Calculated properties

At the transition-state theory on rev-vdW-DF2//r2SCAN+rVV10 level, the reaction aniline → NHPh* + H* (by N-H scission) on bare WC(0001), ending in W (0.88 nm² cell, gas at 10 Pa) (remark: this method missed its lab check on sticking probabilities) shows an Arrhenius activation energy E_a with the adsorbed state as initial state, T = 250 °C of 0.74 eV, a log k (base 10, k in s⁻¹) for the surface reaction from the adsorbed state at 250 °C of 6.3, a log10 of the rate constant of the reverse reaction in s⁻¹ at 250 °C of 4.2 and a log10 γ (γ = reaction probability per collision) at 250 °C of 0.0.
At the transition-state theory on rev-vdW-DF2//r2SCAN+rVV10 level, the reaction Mo(C6H6)2 → C12H11Mo* + H* (by C-H scission) at a full inhibitor layer of acetylacetone (enol) (bound by Hacac → C5H7O2* + ½ H2; 2.7 per nm²), less one molecule per cell, on clean tungsten (110) surface (1.48 nm² cell, gas at 10 Pa) (remark: not checked against measurements; a spectator ligand has slipped on or left its metal; other bonds change too; with estimated vibrations) shows an Arrhenius activation energy E_a with the adsorbed state as initial state, T = 250 °C of 0.33 eV, a log k (base 10, k in s⁻¹) for the surface reaction from the adsorbed state at 250 °C of 9.9 and a log10 of the rate constant of the reverse reaction in s⁻¹ at 250 °C of 4.8.
At the transition-state theory on optB88-vdW//r2SCAN+rVV10 level, the reaction Ru(chd)(CO)3 → Ru(chd)(CO)2* + CO (Ru(chd)(CO)3 = tricarbonyl(1,3-cyclohexadiene)ruthenium) at a full inhibitor layer of acetic acid (bound by AcOH + OH* → C2H3O2* + H2O; 3.4 per nm²), less one molecule per cell, on amorphous SiO₂ with 4.1×10¹⁴ OH/cm² (1.45 nm² cell, gas at 10 Pa) (remark: not checked against measurements; one patch of a glass that a learned potential made; the slab has a lower form; with estimated vibrations) shows an Arrhenius activation energy E_a with the adsorbed state as initial state, T = 250 °C of 1.45 eV, a log k (base 10, k in s⁻¹) for the surface reaction from the adsorbed state at 250 °C of 0.3, a log10 of the rate constant of the reverse reaction in s⁻¹ at 250 °C of 11.7, an E_A (Arrhenius) for volatile product desorption at 250 °C of 0.16 eV, a log10 of the rate coefficient for desorption of the gaseous product in s⁻¹ at 250 °C of 11.9 and a log10 γ (γ = reaction probability per collision) at 250 °C of -10.7.
At the transition-state theory on ωB97M-V//r2SCAN+rVV10 level, the reaction C3H9OSi* + H2O → C3H10OSi + OH* at a full inhibitor layer of (dimethylamino)trimethylsilane (bound by SiMe3(NMe2) + H* → SiC3H9* + C2H7N; 2.7 per nm²) on amorphous Al2O3 with 7.2 OH per nm² (1.11 nm² cell, gas at 10 Pa) (remark: r2SCAN+rVV10 missed its lab check on layers' densities and losses; a higher saddle may lie on the way; one patch of a glass that a learned potential made; other bonds change too; the slab has a lower form) shows an Arrhenius activation energy E_a with the adsorbed state as initial state, T = 250 °C of 1.33 eV, a log k (base 10, k in s⁻¹) for the surface reaction from the adsorbed state at 250 °C of -0.2, a log10 of the rate constant of the reverse reaction in s⁻¹ at 250 °C of 6.4 and a log10 γ (γ = reaction probability per collision) at 250 °C of -9.3.
According to transition-state theory on rev-vdW-DF2//r2SCAN+rVV10, the reaction MoCl5 → MoCl4* + Cl* at a full inhibitor layer of butanethiol (bound by BuSH → C4H9S* + ½ H2; 5.6 per nm²) on TiN (100), bare (1.78 nm² cell, gas at 10 Pa) (remark: not checked against measurements; from a constrained structure, not a true saddle; other bonds change too; the adsorbed precursor is ionized, so this holds only at about one per cell; the inhibitors move aside, over an unknown barrier; the reference layer relaxed to a lower form; the top may be a constrained point on the way into the layer; with estimated vibrations) has an Arrhenius activation energy E_a with the adsorbed state as initial state, T = 400 °C of 2.94 eV, a log k (base 10, k in s⁻¹) for the surface reaction from the adsorbed state at 400 °C of -9.8 and a log10 of the site-normalized forward reaction rate in s⁻¹ at 400 °C, treating the reaction as irreversible of -17.9.
At the transition-state theory on r2SCAN+rVV10 level, the reaction HfCp(OMe)3 → C8H13HfO3* + H* (by C-H scission; HfCp(OMe)3 = (cyclopentadienyl)trimethoxohafnium) at a full inhibitor layer of acetylacetone (enol) (bound by Hacac → C5H7O2* + ½ H2; 2.5 per nm²) on clean ruthenium (0001) surface (1.57 nm² cell, gas at 10 Pa) (remark: not checked against measurements; the inhibitors move aside, over an unknown barrier; with estimated vibrations) shows an Arrhenius activation energy E_a with the adsorbed state as initial state, T = 250 °C of 0.75 eV, a log10(ν / s⁻¹) of the reaction out of the adsorbed state at 250 °C of 8.4, a log k (base 10, k in s⁻¹) for the surface reaction from the adsorbed state at 250 °C of 1.1, a log10 of the rate constant of the reverse reaction in s⁻¹ at 250 °C of 9.3 and a log10 γ (γ = reaction probability per collision) at 250 °C of -9.6.
According to transition-state theory on HSE06-D3(BJ)//r2SCAN+rVV10, the reaction O-H* + MoOF4 → O-MoOF3* + HF on amorphous MoO₃ with 4.1 × 10¹⁴ OH/cm² (model of Mo native oxide) (1.46 nm² cell, gas at 10 Pa) (remark: r2SCAN+rVV10 missed its lab check on sticking probabilities; a lower path may exist; from a constrained structure, not a true saddle; one patch of a glass that a learned potential made; with estimated vibrations) has an Arrhenius activation energy E_a with the adsorbed state as initial state, T = 250 °C of 0.69 eV, a log k (base 10, k in s⁻¹) for the surface reaction from the adsorbed state at 250 °C of 6.3 and a log10 γ (γ = reaction probability per collision) at 250 °C of -4.7.
At the transition-state theory on rev-vdW-DF2//r2SCAN+rVV10 level, the reaction Ru(acac)2(CO)2 → Ru(acac)(CO)2* + acac* (with further changes of bonds; Ru(acac)2(CO)2 = bis(acetylacetonato)dicarbonylruthenium) on clean C54-TiSi₂(001) surface (1.57 nm² cell, gas at 10 Pa) (remark: this method missed its lab check on sticking probabilities; a higher saddle may lie on the way; a lower, reacted state exists; crowded by its periodic images; includes a rearrangement of the surface; its electronic state is in doubt; other bonds change too; the adsorbed molecule has a nearly broken bond; the slab has a lower form) shows an Arrhenius activation energy E_a with the adsorbed state as initial state, T = 250 °C of 1.19 eV, a log k (base 10, k in s⁻¹) for the surface reaction from the adsorbed state at 250 °C of 3.4 and a log10 of the site-normalized forward reaction rate in s⁻¹ at 250 °C, treating the reaction as irreversible of 3.3.
At the transition-state theory on HSE06-D3(BJ)//r2SCAN+rVV10 level, the reaction [C2F3O2]* + Ru(tmm)(CO)3 → [C2F3O2]Ru(tmm)(CO)2* + CO (Ru(tmm)(CO)3 = tricarbonyl(trimethylenemethane)ruthenium) at a full inhibitor layer of CF3COOH (bound by CF3COOH + NH2* → C2O2F3* + NH3; 3.4 per nm²) on a-Si₃N₄ with an areal density of 4.3 per nm² for NH₂ and 4.3 per nm² for NH (1.16 nm² cell, gas at 10 Pa) (remark: not checked against measurements; an unconfirmed saddle; its edge-sharing tetrahedra may be unusually reactive; one patch of a glass that a learned potential made; the slab has a lower form; with estimated vibrations) shows an Arrhenius activation energy E_a with the adsorbed state as initial state, T = 250 °C of 1.78 eV, a log k (base 10, k in s⁻¹) for the surface reaction from the adsorbed state at 250 °C of -3.7, a log10 of the rate constant of the reverse reaction in s⁻¹ at 250 °C of 11.1 and a log10 γ (γ = reaction probability per collision) at 250 °C of -18.1.
According to transition-state theory on rev-vdW-DF2//r2SCAN+rVV10, the reaction MoO2Cl2 → MoO2Cl* + Cl* at a full inhibitor layer of butylamine (bound by BuNH2 → C4H10N* + ½ H2; 5.9 per nm²) on clean molybdenum (110) surface (1.54 nm² cell, gas at 10 Pa) (remark: not checked against measurements; from a constrained structure, not a true saddle; the adsorbed precursor is ionized, so this holds only at about one per cell; the inhibitors move aside, over an unknown barrier; the rate leaves out the wait in a deeper state, so may be far too fast; the top may be a constrained point on the way into the layer; with estimated vibrations) has an Arrhenius activation energy E_a with the adsorbed state as initial state, T = 400 °C of 2.40 eV and a log k (base 10, k in s⁻¹) for the surface reaction from the adsorbed state at 400 °C of -5.8.
At the transition-state theory on HSE06-D3(BJ)//r2SCAN+rVV10 level, the reaction O-H* + Ru(tmm)(CO)3 → O-Ru(CO)3(tmm·H)* (Ru(tmm)(CO)3 = tricarbonyl(trimethylenemethane)ruthenium) at a full inhibitor layer of butylphosphonic acid (bound by BuPO3H2 + OH* → PC4H10O3* + H2O; 1.4 per nm²) on OH-terminated a-WO₃ (4.1 OH/nm²) as a model for tungsten native oxide (1.46 nm² cell, gas at 10 Pa) (remark: not checked against measurements; one patch of a glass that a learned potential made; with estimated vibrations) shows an Arrhenius activation energy E_a with the adsorbed state as initial state, T = 250 °C of 0.65 eV, a log k (base 10, k in s⁻¹) for the surface reaction from the adsorbed state at 250 °C of 6.4, a log10 of the rate constant of the reverse reaction in s⁻¹ at 250 °C of 4.7 and a log10 of the site-normalized forward reaction rate in s⁻¹ at 250 °C, treating the reaction as irreversible of -0.1.
According to transition-state theory on r2SCAN+rVV10, the reaction OH* + aniline → NHPh* + H2O on GaN(0001) with a mixed 3:1 OH:H₂O termination, one group on every top Ga atom (1.05 nm² cell, gas at 10 Pa) (remark: this method missed its lab check on sticking probabilities; other bonds change too; the polar slab has an unscreened field; the slab has a lower form) has an Arrhenius activation energy E_a with the adsorbed state as initial state, T = 250 °C of 0.99 eV, a log10(ν / s⁻¹) of the reaction out of the adsorbed state at 250 °C of 10.0, a log k (base 10, k in s⁻¹) for the surface reaction from the adsorbed state at 250 °C of 0.5, a log10 of the rate constant of the reverse reaction in s⁻¹ at 250 °C of 6.3 and a log10 γ (γ = reaction probability per collision) at 250 °C of -10.8.
According to transition-state theory on optB88-vdW//r2SCAN+rVV10, the reaction Ru(tmm)(CO)3 → Ru(tmm)(CO)2* + CO* (Ru(tmm)(CO)3 = tricarbonyl(trimethylenemethane)ruthenium) at a full inhibitor layer of iodoethane (bound by EtI → C2H5* + I*; 2.7 per nm²) on clean copper (111) surface (1.48 nm² cell, gas at 10 Pa) (remark: not checked against measurements; from a constrained structure, not a true saddle; with estimated vibrations) has an Arrhenius activation energy E_a with the adsorbed state as initial state, T = 250 °C of 1.32 eV, a log k (base 10, k in s⁻¹) for the surface reaction from the adsorbed state at 250 °C of 0.3, a log10 of the rate constant of the reverse reaction in s⁻¹ at 250 °C of 5.5 and a log10 of the site-normalized forward reaction rate in s⁻¹ at 250 °C, treating the reaction as irreversible of -9.1.
At the transition-state theory on HSE06-D3(BJ)//r2SCAN+rVV10 level, the reaction [C6H5N]H* + MoO2Cl2 → [C6H5N]MoOCl2(OH)* at a full inhibitor layer of aniline (bound by aniline + OH* → C6H6N* + H2O; 3.9 per nm²) on amorphous Ta₂O₅ with 4.7×10¹⁴ OH/cm² (1.27 nm² cell, gas at 10 Pa) (remark: not checked against measurements; one patch of a glass that a learned potential made; the slab has a lower form; with estimated vibrations) shows an Arrhenius activation energy E_a with the adsorbed state as initial state, T = 400 °C of 1.22 eV, a log k (base 10, k in s⁻¹) for the surface reaction from the adsorbed state at 400 °C of 1.7, a log10 of the rate constant of the reverse reaction in s⁻¹ at 400 °C of 11.2 and a log10 of the site-normalized forward reaction rate in s⁻¹ at 400 °C, treating the reaction as irreversible of -6.6.
At the transition-state theory on optB88-vdW//r2SCAN+rVV10 level, the reaction HfCl4 → HfCl3* + Cl* at a full inhibitor layer of aniline (bound by aniline + OH* → C6H6N* + H2O; 4.2 per nm²), less one molecule per cell, on Cu2O(100) with 5.6 bridging OH per nm² (a model of copper's native oxide) (1.43 nm² cell, gas at 10 Pa) (remark: not checked against measurements; a lower path may exist; from a constrained structure, not a true saddle; the top may be a constrained point on the way into the layer; with estimated vibrations) shows an Arrhenius activation energy E_a with the adsorbed state as initial state, T = 250 °C of 0.66 eV, a log k (base 10, k in s⁻¹) for the surface reaction from the adsorbed state at 250 °C of 7.1, a log10 of the rate constant of the reverse reaction in s⁻¹ at 250 °C of 1.6 and a log10 of the site-normalized forward reaction rate in s⁻¹ at 250 °C, treating the reaction as irreversible of 4.1.
According to transition-state theory on rev-vdW-DF2//r2SCAN+rVV10, the reaction [C2H4O]H* + HfCl4 → [C2H4O]HfCl3* + HCl at a full inhibitor layer of ethanol (bound by EtOH → C2H5O* + ½ H2; 4.2 per nm²) on clean platinum (111) surface (1.67 nm² cell, gas at 10 Pa) (remark: not checked against measurements; from a constrained structure, not a true saddle; the reference layer relaxed to a lower form; with estimated vibrations) has an Arrhenius activation energy E_a with the adsorbed state as initial state, T = 250 °C of 1.11 eV, a log k (base 10, k in s⁻¹) for the surface reaction from the adsorbed state at 250 °C of 2.4 and a log10 γ (γ = reaction probability per collision) at 250 °C of -3.5.